DFT results

formula; space group; case; method; remark; result
ordered CsRb1.5K0.5TaO4; R3; -; PBE0; -; calculated smallest direct gap 5.66 eV
AgCuSb2Se4; P2_1/m; -; r2SCAN; -; bulk modulus K 38 GPa
TiWRe2; R-3m; (11-20) surface; PBEsol; -; work function Φ 4.87 eV
MgAl3SiP5; P2_1; -; r2SCAN; -; "volumetric mass density 2.31 g/cm³; ΔE vs. competing phases 12 meV atom⁻¹; cohesive energy 4.05 eV per atom"
ScRu2Al; Fm-3m; -; r2SCAN; -; ΔHf -0.60 eV per atom
K2BC3F; Pmm2; -; HSE06; -; calculated band gap 1.06 eV
TiFeCo4Si2; P4/mmm; -; r2SCAN; -; "maximum local magnetic moment 3.10 μB; saturation magnetization 1.03 T; magnitude of the spin polarization at the Fermi level 100 %; E(lowest non-FM order) − E(FM) 13 meV per magnetic atom"
Ni5Ti3O12; R3; -; r2SCAN+U; the magnetic order is undecided; "maximum local magnetic moment 1.69 μB; saturation magnetization 0.24 T; E(lowest non-FM order) − E(FM) 0.0 meV per magnetic atom"
ordered Ga0.5Al0.5I2; Pnna; -; r2SCAN; -; bulk modulus K 5 GPa
NaAgCu2O4; C2/m; temperature: 300; r2SCAN+U; -; "maximum directional κL at room temperature from the r2SCAN+U phonon Boltzmann transport equation 27.04 W/m-K; r2SCAN+U BTE mean phonon thermal conductivity at room temperature neglecting phonon-isotope scattering 10.89 W/m-K; relative weight of four-phonon processes in the scattering of heat-conducting phonons at room temperature (r2SCAN+U Boltzmann transport) 15.8 %; MFP above which phonons contribute half of κL at room temperature from the Boltzmann transport equation with r²SCAN+U 14.9 nm; BTE-calculated LTC along the a axis at room temperature using r2SCAN+U 2.30 W/m-K; lattice thermal conductivity along the b axis at room temperature (BTE, r2SCAN+U) 27.04 W/m-K"
ZnAl; R-3m; -; r2SCAN; -; bulk modulus K 90 GPa
La3CdRh4O14; C2; -; r2SCAN; -; ΔHf -1.92 eV per atom
ordered In0.5Ga0.5Te; R3m; temperature: 300; r2SCAN+rVV10; -; lattice thermal conductivity along [001] at room temperature obtained by solving the BTE with r2SCAN force constants 1.26 W/m-K
CuAl4O8H3; R-3m; -; r2SCAN; -; cell volume per atom 8.2 Å^3/atom
MgPtF6; R-3; -; Boltzmann equation in r2SCAN; -; "wave-like tunneling fraction of the lattice thermal conductivity at room temperature from the Boltzmann transport equation with r2SCAN 2.86 %; r2SCAN Boltzmann-transport lattice thermal conductivity anisotropy (highest/lowest direction) at room temperature 1.39; r2SCAN BTE phonon thermal conductivity κph in the direction of poorest heat conduction at room temperature 9.12 W/m-K; average phonon linewidth-to-frequency ratio at room temperature from the Boltzmann transport equation with r2SCAN 2.01 %; mean phonon thermal conductivity at room temperature calculated with the r2SCAN functional 10.3 W/m-K"
Ti4NbN3; P63/mmc; -; r2SCAN; -; total magnetic moment per atom 0.00 μB/atom
InSb2; P4/mmm; -; r2SCAN+rVV10; -; cell volume per atom 28.7 Å^3/atom
Ga5Bi2; R-3m; -; r2SCAN+D4; -; ΔHf 0.15 eV per atom
AuAlO2; P6_3/mmc; temperature: 300; Boltzmann equation in PET-MAD, on a structure that the potential relaxed and DFT didn't; -; "wave-like tunneling fraction of κL at room temperature from the Boltzmann transport equation with a machine learning potential 0.44 %; four-phonon scattering fraction for heat-carrying phonons at room temperature (BTE, MLIP) 8.4 %; phonon mean free path at which the normalized cumulative κL reaches 0.5 (BTE with an MLFF, T = 300 K) 75.0 nm; lattice thermal conductivity along the a axis at room temperature from the Boltzmann transport equation with a machine learning interatomic potential 45.21 W/m-K; lattice thermal conductivity κb at room temperature from BTE calculations with an ML potential 45.21 W/m-K; c-axis κ_lat at room temperature from Boltzmann transport with a machine-learned force field 43.07 W/m-K"
L12 PdCu3; -; (221) surface; PBEsol; -; surface energy σ 1.84 J/m^2
AuCu3-type ThSn3; -; -; r2SCAN; -; total magnetic moment per atom 0.00 μB/atom
AlSiP3; Pnma; -; r2SCAN; -; "G 68 GPa; elastic modulus (E) 164 GPa"
Ge3Te4S2; Fdd2; -; r2SCAN; -; "volumetric mass density 3.80 g/cm³; ΔE vs. competing phases 30 meV atom⁻¹; cohesive energy 3.08 eV per atom"
Sr2Mg2Sb3; C2/m; -; r2SCAN's bands fitted to HSE06's (with spin-orbit coupling); -; band-gap energy of the bands employed, from HSE06 with spin-orbit coupling (SOC) 0.76 eV